Computed values

[HISS] MgO in Fm-3m, Ti on Mg's site, net spin 0 μB at charge +2 and 1 μB at charge +1 (remark: the carrier changes its orbital on the way; from an extrapolated curve; such barriers missed their lab check, and real ones can be far lower): ΔE_b for electron capture, q = +2 (classical, from potential energy curves along the configuration coordinate) = 1.84 eV